Computed values

amorphous multicomponent oxide with In, Ga and Zn cations in a mole ratio of 2:3:1, interstitial H (charge +1); r²SCAN (remark: not checked against measurements; a learned potential made the glass; with the core hole its sign may differ; some sites aren't minima in HSE06; some sites include a lasting rearrangement of the glass); scatter (1σ) of the initial-state O 1s binding-energy shift among 34 sites, each averaged over the non-hydroxyl O within 4 Å of the defect, relative to the same atoms without it 0.07 eV
amorphous multicomponent oxide with In, Ga and Zn cations in a mole ratio of 3:2:1, O vacancy holding one H (charge -1; with two electrons trapped on metals); r²SCAN (remark: not checked against measurements; a learned potential made the glass; with the core hole its sign may differ; most sites may ionize in a larger cell; some sites include a lasting rearrangement of the glass; most sites are probably less stable than at charge +1); spread (1σ) of the initial-state O 1s BE shift among 32 sites, each the average over O atoms within 4 Å of the defect, relative to the same atoms in the defect-free structure 0.11 eV